DFT results

| Formula | Symmetry | Case | Method | Remark | Result |
|---|---|---|---|---|---|
| O_i in a melt-quenched a-InGaZnO4 model, dT/dt = -3 K/ps during the quench | - | at a site where it rests at charge 0 as a peroxide ion, with O bonded to Ga at 1.89 Å, In at 2.19 Å, and O bonded to Zn at 1.96 Å, In at 2.25 Å, Ga at 2.33 Å | r²SCAN | a learned potential made the glass; not checked against measurements, and a related check on crystals missed; a single hole may be bound too weakly; one site in one model | (0/−) level's depth below the conduction band minimum 0.84 eV; (−/2−) level's depth below the conduction band minimum 1.17 eV; (0/−) level relative to the valence band maximum 0.68 eV; (−/2−) level relative to the valence band maximum 0.35 eV |
| HfCl4 adsorbed on the clean, buckled-dimer Si(100)-p(2×2) surface | - | 0.85 intact molecules per nm² | ωB97M-V//r2SCAN+rVV10 | the same calculation in r2SCAN+rVV10 missed its lab check; at best metastable, as a reacted form is lower in r2SCAN+rVV10 | adsorbate binding energy E_b (more negative = stronger binding) -1.80 eV |
| wurtzite ZnO | P63mc | Si on Zn's site next to a vacancy of Zn, charge +1, spin 1/2, about C1 symmetry, nucleus: O with 3 Zn at 2.00 to 2.01 Å, with the most spin | r2SCAN on HSE06 geometries | in a test radical the isotropic part was over 25% off the all-electron value | isotropic part of the ¹⁷O hyperfine tensor -71.5 MHz; anisotropic ¹⁷O hyperfine coupling constant b (A∥ = a + 2b) -85.5 MHz |
| wurtzite GaN with Sc on 25% of the cation sites | - | (0001) film at +2% biaxial strain, one quasi-random Ga36Sc12N48 cell, uniform polarization reversal through the layered hexagonal structure | HSE06 on r2SCAN+rVV10 geometries | not checked against measurements | switching barrier E_b 293.0 meV per formula unit |
| InAs (F-43m) with Cd on 1.56% of the In sites (2.8×10²⁰ cm⁻³) | - | periodic array of neutral dopants, at the undoped r2SCAN+rVV10 lattice, no spin-orbit coupling | TASK on r2SCAN geometries | the same calculation in HSE06 missed its lab check | band-filling shift of the absorption edge for as many holes in the rigid bands of the dopant-free host 0.245 eV; conductivity effective mass of the undoped host with the same number of holes in the rigid-band model 0.451 m_0; ħω_p (unscreened, undoped host in the RBA, equal hole density) 0.922 eV |
| fluorinated β-Ga2O3(010), with 11.6 F per nm² | - | reaction Ga* + 3 F* + SiH4(g) → Ga vacancy + GaHF2(g) + SiH3F(g) at a top Ga atom (originally bonded to 3 F and 2 O), 1.37 nm² cell | rev-vdW-DF2//r2SCAN+rVV10 | r2SCAN+rVV10 missed its lab check on which materials etch; the surface is metastable, as it has a lower form | overall reaction energy per removed atom 3.14 eV |
| pair of neutral Ne and Nb atoms in vacuum | - | most stable electronic state found, E = 0 for the dissociated atoms | scalar-relativistic r2SCAN | not checked against measurements | E_int at R = 0.5 Å 843.5 eV; E_int at R = 0.6 Å 472.1 eV; E_int at R = 0.7 Å 268.7 eV; E_int at R = 0.8 Å 161.0 eV; E_int at R = 0.9 Å 102.0 eV; E_int at R = 1 Å 67.06 eV |
| NH2(ads) layer on ZrSi2(021) (Si-term., c < a < b) | - | slab area 0.92 × 10⁻¹⁴ cm² per cell | optB88-vdW//rev-vdW-DF2 | not checked against measurements; the surface itself rearranges | average formation energy per adsorbate at a coverage of 8.7 nm⁻², relative to gas-phase NH3 and H2 -0.78 eV; average formation energy per adsorbate at a coverage of 10.9 nm⁻², relative to gas-phase NH3 and H2 -0.63 eV; average formation energy per adsorbate at a coverage of 13.1 nm⁻², relative to gas-phase NH3 and H2 -0.55 eV; average formation energy per adsorbate at a coverage of 14.2 nm⁻², relative to gas-phase NH3 and H2 -0.51 eV |
| hexafluoroacetylacetone (enol) adsorbed on bare RuO2(110) | - | 0.85 intact molecules per nm² | r2SCAN+rVV10 | this method missed its lab check; the slab's magnetism is unchecked; the slab's magnetism is probably much exaggerated; at best metastable, as a reacted form is lower in r2SCAN+rVV10 | adsorbate binding energy E_b (more negative = stronger binding) -2.46 eV |
| CH3CO* → CH3* + CO* on Ru(0001) | - | - | harmonic transition-state theory on rev-vdW-DF2 | this method missed its lab check on barriers | log10 of the forward rate constant in s⁻¹ at 200 °C 3.6; log10 of the forward rate constant in s⁻¹ at 300 °C 5.1; log10 of the forward rate constant in s⁻¹ at 400 °C 6.2; log10 k_b (s⁻¹ per site, unit coverages) at 300 °C -1.9 |
| the reaction ScCp2Cl* + AlH2* → ScCp2* + AlH2Cl* on Al/Sc-terminated Al3Sc(111) | - | - | optB88-vdW//rev-vdW-DF2 | this method puts whole depositions too far uphill | surface reaction energy ΔE, each adsorbate in its own cell 0.43 eV |
| amorphous SiO2 with 4.1 OH/nm² | - | reaction O-H* + Mo(cht)(CO)3 → O-Mo(CO)3(cht·H)* (Mo(cht)(CO)3 = tricarbonyl(cycloheptatriene)molybdenum) at a full inhibitor layer of acetic acid (bound by AcOH + OH* → C2H3O2* + H2O; 3.4 per nm²), 1.45 nm² of surface per supercell | HSE06-D3(BJ)//r2SCAN+rVV10 | not checked against measurements; one patch of a glass that a learned potential made; the slab has a lower form | ΔE‡ relative to the separated reactants 1.42 eV; activation barrier from the adsorbed state 2.19 eV; change in transition-state energy on inhibition, inhibited minus uninhibited, most favourable site on each surface 1.44 eV; reaction energy from the separated reactants to the adsorbed products 0.96 eV |
| the gas-phase dissociative electron attachment e⁻ + InCl3(CO) → InCl2(CO) + Cl⁻ | - | - | ωB97M-V//ωB97X-D3(BJ) | not checked against measurements | thermochemical onset at 0 K 0.26 eV |
| t-phase HfO2 (space group P42/nmc) with 12.5 cation% Si | - | stress-free, Hf28Si4O64 SQS supercell, one configuration | r2SCAN+rVV10 | the tetragonal cell is distorted, and is tetragonal only on average; the cell is held, and may deform if free | average Born effective charge of Si 3.95 e; average Born effective charge of Hf 5.15 e; average Born effective charge of O -2.50 e |
| C | Fd-3m | interstitial P | r²SCAN | - | nearest-neighbour P–C distance, charge state +1 1.69 Å; nearest-neighbour P–C distance, charge state 0 1.64 Å; nearest-neighbour P–C distance, charge state -1 1.53 Å |
| gaseous Si(OtBu)⁺ | - | singlet, cation of: (tert-butoxo)silicon | ωB97X-D3(BJ) | - | Si–O distance 1.528 Å |
| CsCl-type NiAl(110) / 6.9 N atoms nm⁻² / CsCl-type NiAl(110) | - | bottom-up layer sequence, 0° between close-packed rows | LAK + Landauer transport | the same calculation in r2SCAN missed its lab check on sharp joins of pure metals; an idealized interface; a lower structure may exist | resistance-area product 1.28 fΩ m²; mean electron reflection probability 56.7 %; Landauer–Büttiker conductance per unit area 0.4441 ×10¹⁵ S/m² |
| cubic yttrium(III) oxide | Ia-3 | oxygen–oxygen complex (O_i–O_i), most stable configuration of each charge state | DD-r2SCAN | not checked against measurements | relaxation volume ΔV_rel of the 0 charge state 14.2 Å^3; (dE_f/dε_∥)_min over orientations, (001) biaxial strain, tension positive, q = 0 -170 meV/%; (dE_f/dε_∥)_max over orientations, (001) biaxial strain, tension positive, q = 0 -123 meV/%; dE_f/dε for uniaxial stress ∥ [110] (ε > 0 in tension, q = 0, min. over orientations) -135 meV/%; strain derivative of the defect formation energy for uniaxial stress along [110] (tensile strain positive), charge state 0, maximum over defect orientations 0 meV/% |
| parallel bilayer of GaSe-type AlS on H-MoTe2 in AbA CaaC stacking | - | stacking listed bottom to top, anions in uppercase, layers strained to a common in-plane lattice constant | rev-vdW-DF2 with spin-orbit coupling | not checked against measurements | calculated VBM–CBM gap 0.64 eV |
| clean (110) surface of molybdenum | - | MoCl5 adsorbed on a full inhibitor layer of acetic acid (bound by AcOH → C2H3O* + O* + ½ H2; 3.9 per nm²), 1.54 nm² of surface per supercell | r2SCAN+rVV10 | not checked against measurements | non-dissociative adsorption energy (negative if bound) -2.48 eV |
| gaseous SiMe2(tBu) | - | name: (tert-butyl)dimethylsilicon | r2SCAN-D4//ωB97X-D3(BJ) | this method's mean absolute error is over its lab check's limit | adiabatic electron affinity 0.82 eV |
| reaction Ta((CH3)3CN)(N(CH3)2)3(NH)* + H* → Ta((CH3)3CN)(N(CH3)2)2(NH)* + HN(CH3)2* on N-terminated ε-TaN(10-11) | - | - | RPBE//rev-vdW-DF2 | a much lower path may exist | activation energy relative to the separately adsorbed reactants 2.50 eV |
| α-aluminium oxide | - | chromium at the aluminum position, total magnetization (μB): 1 for q = +2, 2 for q = +1 | DD-r2SCAN | such values missed their lab check | emission FWHM at 0 K for electron capture in charge state +2 0.79 eV |
| gas-phase dissociative electron attachment e⁻ + CMe → C⁻ + CH3 | - | - | ωB97M-V//ωB97X-D3(BJ) | not checked against measurements | thermochemical onset at 0 K 2.47 eV |
| monoclinic HfO2 | P21/c | Zr on Hf's site next to interstitial O, charge 0, on the O site with 3 Hf at 2.04 to 2.14 Å, atom: O with 1 O at 1.49 Å, 1 Zr at 2.19 Å and 2 Hf at 2.27 to 2.43 Å, part of the defect | r²SCAN | - | QTAIM atomic charge of O in the ground state -0.71 e |
| aqueous conversion of [Fe(C6H6O7)(H2O)4]⁺ (octahedral, sextet, ligand bound by 1 alcohol O and 1 carboxyl O, protonated at carboxyl O ×2) to [Fe(C6H6O7)(H2O)3]⁺ (octahedral, sextet, ligand bound by 1 alcohol O and 2 carboxyl O, protonated at carboxyl O ×2) | - | balanced by liquid water; ligand, in any protonation state: citrate | PBE0-D3(BJ)/SMD//B3LYP-D4 with no outer waters | not checked against measurements | Gibbs energy change under standard-state conditions at 25 °C -1.1 kJ mol⁻¹ |
| CH4 on clean monoclinic ZrO2(-111) | - | 0.75 intact molecules per nm² | RPA+rSE@PBEsol//r2SCAN+rVV10 | not checked against measurements | adsorbate binding energy E_b (more negative = stronger binding) -0.28 eV |
| amorphous In-Ga-Zn-O (In:Ga:Zn = 2:2:1) | - | Ga atom (bonded to 4 O; 3.03 Å from the defect) at interstitial H (charge +1; as a hydroxyl; nearest metals In at 2.6 Å, Ga at 2.6 Å, In at 2.7 Å, Ga at 2.7 Å and Ga at 3.0 Å) | r²SCAN | such values missed their lab check; a learned potential made the glass | nuclear quadrupole coupling constant C_Q of ⁷¹Ga -9.6 MHz; electric-field-gradient (EFG) asymmetry η 0.18 |
| C–H bond scission of adsorbed CH to C* and H* on Rh(211) | - | - | harmonic transition-state theory on rev-vdW-DF2 | this method missed its lab check on barriers | log10 of the forward rate constant in s⁻¹ at 200 °C 6.8; log10 of the forward rate constant in s⁻¹ at 300 °C 7.9; log10 of the forward rate constant in s⁻¹ at 400 °C 8.7; log10 k_b (s⁻¹ per site, unit coverages) at 300 °C 5.6 |
| interstitial hydrogen near the interface between Si3N4 and Si(001) | - | 2.1 Å into Si from interface 1, 1 Si bonds at q = +1, 1 Si bonds at q = -1 | TASK | one site in one model; its depth differs with its charge; the same calculation in HSE06 missed its lab check | defect effective U parameter centered on charge state 0 0.94 eV |
| amorphous In-Zn oxide (In:Zn = 5:1) | - | In atom (with a share of the trapped electrons; neighbours O at 2.13, 2.23 and 2.39 Å; nearest metal In at 2.99 Å; 3.69 Å from the defect) at interstitial H (charge -1; as a hydroxyl; nearest metals Zn at 2.1 Å, In at 2.5 Å, In at 2.5 Å, In at 2.6 Å and In at 3.2 Å) | r²SCAN | not checked against measurements; a learned potential made the glass; it may ionize in a larger cell; metals trap two of the electrons, and in HSE06 such forms are almost never as stable as charge +1; without the cell's charged background, about 0.2 eV higher per unit of positive charge; with the core hole its sign may differ | initial-state chemical shift of the In 1s binding energy from its mean in the defect-free film 0.75 eV; initial-state indium 1s core-electron binding energy minus that of the same atom without the defect 0.03 eV |
| atomic S adsorbed on bare anatase TiO2(101) | - | θ = 0.86 nm⁻² | ωB97M-V//r2SCAN+rVV10 | not checked against measurements | adsorbate binding energy E_b (more negative = stronger binding) -1.65 eV |